Q: What does rev-vdW-DF2 give for ring-closed C(CH(CH3)2)CHCH2C(CH3)CHCH adsorbed on ruthenium (0001) (remark: this method missed its lab check)?
A: The formation energy relative to CH4(g) and H2(g) is 5.94 eV.